Simulation summary

With PBE+D3(BJ), we obtain for NaIn (R3̄m) a formation enthalpy of -0.07 eV per atom. Calculations on AgO (P4₂/mmc) (-1.6% biaxial strain in the (001) plane) with DFT (PBEsol) yield a lowest ω_opt(Γ) (< 0 if imaginary) of 115.5 cm^-1. With DFT (PBE), we obtain for B1 LiCl (+1% biaxial strain in the (001) plane) (remark: doubtful) an orientationally averaged effective hole mass (harmonic average) of 1.197 m0. With DFT (PBEsol), we obtain for Hf₂ZrNbO₈ (Amm2) (+1.5% uniaxial strain along [100], other dimensions held) a mean nearest-neighbour (NN) spacing of 2.063 Å, a d_min(Zr–first shell) of 2.083 Å and a largest Zr–ligand distance in the first coordination shell of 2.363 Å. Calculations on L10 CoNi with DFT (r2SCAN) (remark: without LO-TO splitting) yield a maximum zone-center phonon frequency (no LO-TO splitting) of 277 cm^-1. With DFT (PBE), we obtain for In₂GaAlP₂As₂ (Pm) (+3.6% biaxial strain in the (010) plane) a largest As–ligand distance in the first coordination shell of 2.738 Å and a strain along the (010) plane normal of -1.886 %. Calculations on YSc₂GaN₄ (C2/m) with DFT (r2SCAN) (remark: doubtful: it includes the strain energy of another functional's geometry) yield a formation enthalpy of -1.55 eV per atom. Calculations on MoTaCSi (R3m) with DFT (r2SCAN) yield a formation enthalpy of -0.21 eV per atom. Calculations on BaPbSn₂O₆ (P4/mmm) (+1.2% shear strain between [100] and [001]) with DFT (PBEsol) yield a CBM effective mass of 0.22 m0. With r²SCAN+D3(BJ), we obtain for Ga₆N₅P (P6̄m2) a calculated direct gap E_g,dir of 0.532 eV. Calculations on Al₈P₃NAs₄ (R3m) with GFN1-xTB (tight binding) yield a lowest ω_opt(Γ) (< 0 if imaginary) of 43.10 cm^-1. Calculations on SiO2 (I41/amd) with AM05 yield a relative energy E_rel (reference: P1 structure) of 37.52 meV/atom.